First-principles data

BaSrSn4O6 in Amm2, no. 38; vdW-DF2 (remark: doubtful: the cell and its end members may not have kept one structure); excess enthalpy over a mechanical mixture of Cmcm BaSn2O3 and Cmcm SrSn2O3: -1.062 meV per atom